| Formula | Symmetry | Functional | Remark | Net moment [μB per atom] |
|---|---|---|---|---|
| monoclinic RaPdSi | No. 14 | DFT-r2SCAN | - | 0.00 |
| monoclinic BeHfN$_2$ | No. 8 | DFT-r2SCAN | - | 0.00 |
| monoclinic BiMoO$_4$Cl | No. 12 | r²SCAN+D4 | - | 0.00 |
| monoclinic Li$_8$Sr$_3$Ca$_3$CuP$_3$N$_{12}$ | No. 4 | DFT-HSE06 | - | 0.00 |
| trigonal NbV$_7$S$_{14}$ | No. 147 | DFT-r2SCAN | the magnetic order is undecided | 0.50 |
| orthorhombic YZrFe$_6$B$_4$ | No. 47 | DFT-r2SCAN | - | 0.77 |
| triclinic Li$_4$Mg$_2$GeSi$_3$Te$_4$S$_8$ | No. 1 | DFT-r2SCAN | - | 0.00 |
| pyrochlore Lu$_2$Rh$_2$O$_7$ | - | DFT-r2SCAN | - | 0.18 |
| monoclinic CuCr$_2$O$_6$(OH)$_2$ | No. 14 | r²SCAN+U+rVV10 | - | 0.00 |
| tetragonal Ba$_2$Sr$_2$In$_2$N | No. 141 | r²SCAN+rVV10 | the magnetic order is undecided | 0.09 |
| CoNiSi2 | P21 | DFT-r2SCAN | - | 0.00 |
| ScTiSi | P4/nmm | DFT-r2SCAN | the magnetic order is undecided | 0.17 |
| rhombohedral SrLaAlGeO$_6$ | No. 146 | SCAN | - | 0.00 |
| Li2Mg3Ni | P-3m1 | DFT-r2SCAN | - | 0.00 |
| TlTaF6 | P2/c | r²SCANh | - | 0.00 |
| rhombohedral Ti$_7$C$_5$As$_4$ | No. 166 | DFT-r2SCAN | - | 0.00 |